DFT results

Ni6Cu3Sn2Sb (P-3m1, #164) by DFT-PBEsol → calculated energy band gap 0.00 eV
YPtPdIn(110) surface (F-43m, #216), t_film = 11.8 Å by HSEsol → work function 3.67 eV
MgZnSe2 (Cm, #8), neutral vacant selenium site (Va_Se) (site 2 of 8), supercell size: 32 atoms by r2SCAN+D4 → calculated largest spacing between adjacent energy levels near the Fermi level 1.937 eV, calculated E_LUMO − E_HOMO 1.937 eV
Mg2Cd2ZnTe5 (Cm, #8) by DD-RSH-CAM → calculated largest spacing between adjacent energy levels near the Fermi level 2.243 eV, calculated E_LUMO − E_HOMO 2.243 eV